DFT results

tetragonal ordered Hf₀.₅Zr₀.₅O₂ [P4̄m2, tetragonal], neutral Va_{O} defect (next to 2 Zr), relative to the pure elements, supercell of 24 atoms; MACE-MPA-0 (machine-learned potential); defect formation enthalpy ΔH_f: 5.7 eV
tetragonal TaVN [P4/nmm, tetragonal], neutral vanadium on the tantalum site, relative to the pure elements, supercell of 24 atoms; SCAN (remark: doubtful: it includes the strain energy of another functional's geometry); defect formation enthalpy ΔH_f: 0.3 eV
trigonal Ga₂AlP₂As [P3m1, trigonal], neutral Al_{Ga} defect (next to 3 As and 1 P), relative to the pure elements, supercell of 24 atoms; rSCAN (remark: doubtful: it includes the strain energy of another functional's geometry); defect formation enthalpy ΔH_f: -0.4 eV
SiC [Amm2], neutral H interstitial, under +3% of biaxial strain in the (001) plane (on the ordered crystal's own axes), 32-atom cell, Si-rich; PET-OMAD-S (machine-learned potential); defect formation enthalpy ΔH_f: 0.7 eV
β-Si₃N₄, neutral Va_{Si} defect, 28-atom simulation cell, N-rich chemical potentials; LAK (remark: doubtful: it includes the strain energy of another functional's geometry); defect formation enthalpy ΔH_f: 8.9 eV
hexagonal WAl₅ [P6₃22, hexagonal], neutral Va_{W} defect, 36-atom simulation cell, Al-rich chemical potentials; DFT (LDA) (remark: doubtful: it includes the strain energy of another functional's geometry); defect formation enthalpy ΔH_f: 1.7 eV
WMoN2 [Cmce], neutral N vacancy (next to 4 Mo and 2 W), 32-atom cell, from the pure elements; DFT-PBE; defect formation enthalpy ΔH_f: 1.6 eV
trigonal ordered Si₀.₅Ge₀.₃₇₅Sn₀.₁₂₅ [P3m1, trigonal], neutral Va_{Ge} defect (next to 4 Si), relative to the pure elements, supercell of 32 atoms; DFT-PBEsol; defect formation enthalpy ΔH_f: 3.0 eV
tetragonal Mo₂CuNiAl₈ [P4/mmm, tetragonal], neutral Ni_{Mo} defect (next to 8 Al and 2 Cu), relative to the pure elements, supercell of 24 atoms; PET-OMat-S (machine-learned potential); defect formation enthalpy ΔH_f: 0.5 eV
CoAl2O4 [Fd-3m], neutral Co vacancy, 56-atom cell, from the pure elements; DFT-r2SCAN; defect formation enthalpy ΔH_f: 3.6 eV
rhombohedral B₄C, neutral Va_{C} defect (2-fold site), 60-atom simulation cell, C-rich chemical potentials; DFT-PBEsol; defect formation enthalpy ΔH_f: 0.5 eV
hexagonal CsNiCl₃ [P6₃/mmc, hexagonal], neutral Va_{Cs} defect, relative to the pure elements, supercell of 30 atoms; PET-OMat-S (machine-learned potential); defect formation enthalpy ΔH_f: 3.8 eV
trigonal CoNi₂Si₆ [P3̄m1, trigonal], neutral Co_{Si} defect (next to 3 Co, 1 Ni and 6 Si), relative to the pure elements, supercell of 36 atoms; DFT-PBEsol (remark: doubtful); defect formation enthalpy ΔH_f: 1.1 eV
monoclinic GeSiN₂O [Cm, monoclinic], neutral Va_{O} defect (next to 2 Ge), relative to the pure elements, supercell of 30 atoms; DFT (LDA) (remark: doubtful: it includes the strain energy of another functional's geometry); defect formation enthalpy ΔH_f: 3.8 eV
tetragonal NaZnAs [P4/nmm, tetragonal], neutral Va_{Zn} defect, relative to the pure elements, supercell of 24 atoms; DFT-PBEsol (remark: doubtful); defect formation enthalpy ΔH_f: 1.2 eV
trigonal Ga₃Al₃As₅Sb [P3m1, trigonal], neutral Va_{As} defect (site 2 of 5), relative to the pure elements, supercell of 48 atoms; DFT-r2SCAN; defect formation enthalpy ΔH_f: 4.3 eV
tetragonal Cs₂SnBrI₅ [I4mm, tetragonal], neutral Snᵢ defect, relative to the pure elements, supercell of 36 atoms; DFT-PBEsol (remark: doubtful); defect formation enthalpy ΔH_f: -0.4 eV
alpha-SnO [P4/nmm], neutral Sn interstitial, 32-atom cell, O-rich; r2SCAN+rVV10; defect formation enthalpy ΔH_f: 7.4 eV
Cs2PtI6 [Fm-3m], neutral Cs vacancy, 36-atom cell, from the pure elements; DFT-PBE (remark: doubtful: it includes the strain energy of another functional's geometry); defect formation enthalpy ΔH_f: 3.8 eV
Al4BAs5 [Cm], neutral As vacancy (site 3 of 5), 30-atom cell, from the pure elements; DFT-r2SCAN; defect formation enthalpy ΔH_f: 4.1 eV
rhombohedral Sc₂Te₃ [R3̄m, rhombohedral], neutral Va_{Sc} defect, 35-atom simulation cell, Te-rich chemical potentials; MACE-MPA-0+D3(BJ) (machine-learned potential); defect formation enthalpy ΔH_f: 0.9 eV
monoclinic ordered Bi₂Se₁.₅Te₁.₅ [Pm, monoclinic], neutral Va_{Se} defect (site 6 of 6), relative to the pure elements, supercell of 40 atoms; PBE+D3(BJ); defect formation enthalpy ΔH_f: 1.7 eV
cubic Sr₄Bi₃ [I4̄3d, cubic], neutral Biᵢ defect, 28-atom simulation cell, Sr-rich chemical potentials; rSCAN (remark: doubtful: it includes the strain energy of another functional's geometry); defect formation enthalpy ΔH_f: 3.4 eV
NiAs-type PtBi [P63/mmc], neutral Bi interstitial, 32-atom cell, Pt-rich; DFT (LDA) (remark: doubtful); defect formation enthalpy ΔH_f: 3.8 eV
alpha-CsHF2 [I4/mcm], neutral Cs vacancy, 32-atom cell, from the pure elements; MACE-MPA-0 (machine-learned potential); defect formation enthalpy ΔH_f: 4.3 eV
HfSSe, neutral Va_{S} defect in a sheet, relative to the pure elements, supercell of 36 atoms; SevenNet-l3i5+D3(BJ) (machine-learned potential); defect formation enthalpy ΔH_f: 3.0 eV
TiMoS2Se2 [P3m1], neutral Se-on-S antisite (site 4 of 4), 36-atom cell, from the pure elements; PBE+D3(BJ); defect formation enthalpy ΔH_f: 0.5 eV
WMoSe2Te2 [P3m1], neutral W-on-Se antisite (next to 3 Mo), 24-atom cell, from the pure elements; r2SCAN+rVV10; defect formation enthalpy ΔH_f: 5.7 eV
trigonal ordered InP₀.₂₅As₀.₅Sb₀.₂₅ [P3m1, trigonal], neutral Sb_{As} defect (site 1 of 2), relative to the pure elements, supercell of 32 atoms; DFT-PBEsol; defect formation enthalpy ΔH_f: 0.4 eV
Bi3Sb3Se4S2 [P3m1], neutral Sb-on-Se antisite (site 2 of 4), 36-atom cell, from the pure elements; DFT (LDA) (remark: doubtful: it includes the strain energy of another functional's geometry); defect formation enthalpy ΔH_f: 1.0 eV
trigonal NbWS₃Te [P3m1, trigonal], neutral Cuᵢ defect, relative to the pure elements, supercell of 24 atoms; PBE+D3(BJ); defect formation enthalpy ΔH_f: 0.9 eV
trigonal WTaS₄ [P3̄m1, trigonal], neutral Va_{Ta} defect, relative to the pure elements, supercell of 48 atoms; DFT (LDA) (remark: doubtful: it includes the strain energy of another functional's geometry); defect formation enthalpy ΔH_f: 5.8 eV